DFT results

DFT-PBEsol run on Ga2ZnSr2 (C2/m) finished: shortest interatomic distance = 2.535 Å
DFT-r2SCAN run on Sr2CaZn9 (C2/m) finished: shortest interatomic distance = 2.593 Å
DFT-r2SCAN run on Ta3GeSi5 (C2) finished: shortest interatomic distance = 2.532 Å
DFT-r2SCAN run on Pd3Ca2Sb2 (C2/m) finished: shortest interatomic distance = 2.708 Å
DFT-HSE06 run on CaScCuSe3 (P21/m) finished: shortest interatomic distance = 2.446 Å
DFT-HSE06 run on Al2SrBa2As4 (C2/m) finished: shortest interatomic distance = 2.407 Å
DFT-r2SCAN run on Sc2Ge2Te5 (Cm) finished: shortest interatomic distance = 2.773 Å
DFT-r2SCAN run on Ga2Pd6Sc (C2/m) finished: shortest interatomic distance = 2.514 Å